VCrCoGa [F4̄3m, cubic] by r²SCAN → optical reflectivity R at 450 nm 60 %, optical reflectivity R at 550 nm 57 %, optical reflectivity R at 633 nm 54 %, optical reflectivity R at 650 nm 53 %
Y₅Ir₄Zn [P4/mmm, tetragonal] by r²SCAN → optical reflectivity R at 450 nm 34 %, optical reflectivity R at 550 nm 50 %, optical reflectivity R at 633 nm 65 %, optical reflectivity R at 650 nm 67 %
CaMg₂Zn₂Ga₂ [R3̄m, rhombohedral] by r²SCAN → optical reflectivity R at 450 nm 61 %, optical reflectivity R at 550 nm 59 %, optical reflectivity R at 633 nm 59 %, optical reflectivity R at 650 nm 59 %
LaAgZn₂Al [Imm2, orthorhombic] by r²SCAN → optical reflectivity R at 450 nm 51 %, optical reflectivity R at 550 nm 57 %, optical reflectivity R at 633 nm 58 %, optical reflectivity R at 650 nm 59 %
VPt₂Al₄ [R3̄m, rhombohedral] by r²SCAN → optical reflectivity R at 450 nm 39 %, optical reflectivity R at 550 nm 40 %, optical reflectivity R at 633 nm 37 %, optical reflectivity R at 650 nm 38 %
In₃Ga₃Sn [R3̄, rhombohedral] by r²SCAN → optical reflectivity R at 450 nm 87 %, optical reflectivity R at 550 nm 87 %, optical reflectivity R at 633 nm 86 %, optical reflectivity R at 650 nm 86 %
Ca₂ZnBi₂ [Ibam, orthorhombic] by r2SCAN+rVV10 → optical reflectivity R at 450 nm 47 %, optical reflectivity R at 550 nm 45 %, optical reflectivity R at 633 nm 45 %, optical reflectivity R at 650 nm 45 %
Sr₂Au₃GaGe₄ [P4̄m2, tetragonal] by r²SCAN → optical reflectivity R at 450 nm 48 %, optical reflectivity R at 550 nm 54 %, optical reflectivity R at 633 nm 52 %, optical reflectivity R at 650 nm 53 %
TaMo₇ [Pmmm, orthorhombic] by r²SCAN → optical reflectivity R at 450 nm 59 %, optical reflectivity R at 550 nm 58 %, optical reflectivity R at 633 nm 59 %, optical reflectivity R at 650 nm 60 %
Ca2LaGa3 [Cmmm] by r²SCAN → optical reflectivity R at 450 nm 59 %, optical reflectivity R at 550 nm 63 %, optical reflectivity R at 633 nm 62 %, optical reflectivity R at 650 nm 61 %
Ti₃TaRu₄ [I4/mmm, tetragonal] by r²SCAN → optical reflectivity R at 450 nm 63 %, optical reflectivity R at 550 nm 57 %, optical reflectivity R at 633 nm 56 %, optical reflectivity R at 650 nm 55 %
Ba₂Zn₄InGe₃ [P4̄m2, tetragonal] by r²SCAN → optical reflectivity R at 450 nm 54 %, optical reflectivity R at 550 nm 49 %, optical reflectivity R at 633 nm 48 %, optical reflectivity R at 650 nm 48 %
SrPdCuSb₂ [P4/nmm, tetragonal] by r²SCAN → optical reflectivity R at 450 nm 38 %, optical reflectivity R at 550 nm 25 %, optical reflectivity R at 633 nm 32 %, optical reflectivity R at 650 nm 36 %
HfMnSb₂ [P3̄m1, trigonal] by r²SCAN → optical reflectivity R at 450 nm 46 %, optical reflectivity R at 550 nm 43 %, optical reflectivity R at 633 nm 45 %, optical reflectivity R at 650 nm 45 %
cubic perovskite SrNbO3 [Pm-3m] by r²SCAN → optical reflectivity R at 450 nm 6 %, optical reflectivity R at 550 nm 23 %, optical reflectivity R at 633 nm 83 %, optical reflectivity R at 650 nm 85 %
Mg3Pt2Au [P4/mmm] by r²SCAN → optical reflectivity R at 450 nm 68 %, optical reflectivity R at 550 nm 70 %, optical reflectivity R at 633 nm 73 %, optical reflectivity R at 650 nm 73 %
Hf3Ti2Sn3 [P63/mcm] by r²SCAN → optical reflectivity R at 450 nm 44 %, optical reflectivity R at 550 nm 57 %, optical reflectivity R at 633 nm 54 %, optical reflectivity R at 650 nm 53 %
Y₆RuS₄ [Cmcm, orthorhombic] by r²SCAN → optical reflectivity R at 450 nm 35 %, optical reflectivity R at 550 nm 39 %, optical reflectivity R at 633 nm 44 %, optical reflectivity R at 650 nm 45 %
La₂Pt₄Al₃ [Cmce, orthorhombic] by r²SCAN → optical reflectivity R at 450 nm 46 %, optical reflectivity R at 550 nm 49 %, optical reflectivity R at 633 nm 54 %, optical reflectivity R at 650 nm 54 %
Sr₄Bi₃ [I4̄3d, cubic] by r2SCAN+rVV10 → optical reflectivity R at 450 nm 39 %, optical reflectivity R at 550 nm 35 %, optical reflectivity R at 633 nm 26 %, optical reflectivity R at 650 nm 24 %
MgTi₃ [P6̄m2, hexagonal] by r²SCAN → optical reflectivity R at 450 nm 52 %, optical reflectivity R at 550 nm 53 %, optical reflectivity R at 633 nm 60 %, optical reflectivity R at 650 nm 60 %
Ni₂PdBi₄ [C2/m, monoclinic] by r²SCAN → optical reflectivity R at 450 nm 57 %, optical reflectivity R at 550 nm 61 %, optical reflectivity R at 633 nm 64 %, optical reflectivity R at 650 nm 65 %
Ca2Pd6ZnB [R-3m] by r²SCAN → optical reflectivity R at 450 nm 54 %, optical reflectivity R at 550 nm 57 %, optical reflectivity R at 633 nm 60 %, optical reflectivity R at 650 nm 59 %
ScAuGaAl [Pmmm, orthorhombic] by r²SCAN → optical reflectivity R at 450 nm 57 %, optical reflectivity R at 550 nm 57 %, optical reflectivity R at 633 nm 58 %, optical reflectivity R at 650 nm 59 %
CaIn₂Bi₃ [C2/c, monoclinic] by r2SCAN+rVV10 → optical reflectivity R at 450 nm 70 %, optical reflectivity R at 550 nm 73 %, optical reflectivity R at 633 nm 75 %, optical reflectivity R at 650 nm 75 %
Sc3MgPt4 [P4/mmm] by r²SCAN → optical reflectivity R at 450 nm 28 %, optical reflectivity R at 550 nm 56 %, optical reflectivity R at 633 nm 72 %, optical reflectivity R at 650 nm 74 %
Mg₃CuIn [C2/m, monoclinic] by r²SCAN → optical reflectivity R at 450 nm 79 %, optical reflectivity R at 550 nm 76 %, optical reflectivity R at 633 nm 68 %, optical reflectivity R at 650 nm 67 %
LaCu2Zn10 [Fmmm] by r²SCAN → optical reflectivity R at 450 nm 70 %, optical reflectivity R at 550 nm 71 %, optical reflectivity R at 633 nm 68 %, optical reflectivity R at 650 nm 68 %
LaCuZn2 [Cmcm] by r²SCAN → optical reflectivity R at 450 nm 60 %, optical reflectivity R at 550 nm 65 %, optical reflectivity R at 633 nm 62 %, optical reflectivity R at 650 nm 61 %
YPTe [Pnma, orthorhombic] by r²SCAN → optical reflectivity R at 450 nm 45 %, optical reflectivity R at 550 nm 43 %, optical reflectivity R at 633 nm 41 %, optical reflectivity R at 650 nm 41 %
Ti₂RhGa [Cmmm, orthorhombic] by r²SCAN → optical reflectivity R at 450 nm 51 %, optical reflectivity R at 550 nm 58 %, optical reflectivity R at 633 nm 56 %, optical reflectivity R at 650 nm 55 %
CuAgAl [I4mm, tetragonal] by r²SCAN → optical reflectivity R at 450 nm 56 %, optical reflectivity R at 550 nm 55 %, optical reflectivity R at 633 nm 66 %, optical reflectivity R at 650 nm 69 %